DFT results

An As vacancy (V_{As}) in BaZnAsF [P4/nmm] was studied in HSE, where its (2+/+) thermodynamic transition level above the valence band edge equals 0.01 eV, its (2+/+) thermodynamic transition level below the conduction band edge equals 1.00 eV, its (+/0) thermodynamic transition level above the valence band edge equals 0.99 eV and its (+/0) thermodynamic transition level below the conduction band edge equals 0.01 eV.

A H vacancy (V_{H}) in Dy(H₂PO₂)₃ [C2/m] (site 8j at 0.24 0.19 0.87) was studied in r2SCAN+rVV10 with HSE06 band edges (remark: By its imaginary polar vibration the perfect crystal would distort at 0 K, and these numbers are for the undistorted form; 4f levels left out), where its (+/0) thermodynamic transition level above the valence band edge equals 2.82 eV, its (+/0) thermodynamic transition level below the conduction band edge equals 3.91 eV, its (0/-) thermodynamic transition level above the valence band edge equals 3.89 eV and its (0/-) thermodynamic transition level below the conduction band edge equals 2.84 eV.

Within r2SCAN+rVV10 with HSE06 band edges, substitutional Li on the Mg site (Li_{Mg}) in ordered Mg₀.₂₅Cd₀.₇₅Te [P4̄3m] (remark: further charges may be stable) is found to have a (0/-) thermodynamic transition level above the valence band edge of 0.13 eV and a (0/-) thermodynamic transition level below the conduction band edge of 1.87 eV.

An O vacancy (V_{O}) in Pb₅Ti₅O₁₄ [P1] (site 1a at 0.8 0.89 0.59) was studied in r2SCAN with HSE06 band edges (remark: further charges may be stable), where its (4+/2+) thermodynamic transition level above the valence band edge equals 0.40 eV, its (4+/2+) thermodynamic transition level below the conduction band edge equals 0.98 eV, its (2+/0) thermodynamic transition level above the valence band edge equals 0.56 eV and its (2+/0) thermodynamic transition level below the conduction band edge equals 0.82 eV.

Within r2SCAN with HSE06 band edges, O vacancy in Nb9O21(PO4) [I-4] (site 8g at 0.18 0.78 0.02) (remark: further charges may be stable; By its imaginary polar vibration the perfect crystal would distort at 0 K, and these numbers are for the undistorted form) is found to have a (2+/+) thermodynamic transition level above the valence band edge of 3.68 eV, a (2+/+) thermodynamic transition level below the conduction band edge of 0.01 eV, a (+/0) thermodynamic transition level above the valence band edge of 3.69 eV and a (+/0) thermodynamic transition level below the conduction band edge of 0.00 eV.

A Se self-interstitial (Seᵢ) in ordered Cd₀.₂₅Zn₀.₇₅Se [P4̄m2] was studied in r2SCAN+rVV10 with HSE06 band edges, where its (+/0) thermodynamic transition level above the valence band edge equals 0.23 eV and its (+/0) thermodynamic transition level below the conduction band edge equals 1.88 eV.

Within r2SCAN with HSE06 band edges, an O vacancy (V_{O}) in α-Bi₂Mo₃O₁₂ (site 4e at 0.3 0.03 0.91) (remark: further charges may be stable) is found to have a (2+/+) thermodynamic transition level above the valence band edge of 2.13 eV and a (2+/+) thermodynamic transition level below the conduction band edge of 1.55 eV.

Within r2SCAN+rVV10 with HSE06 band edges, a Mg self-interstitial (Mgᵢ) in Mg₂CdSe₃ [Cc] (remark: further charges may be stable) is found to have a (2+/+) thermodynamic transition level above the valence band edge of 2.69 eV, a (2+/+) thermodynamic transition level below the conduction band edge of 0.19 eV, a (+/0) thermodynamic transition level above the valence band edge of 2.84 eV and a (+/0) thermodynamic transition level below the conduction band edge of 0.05 eV.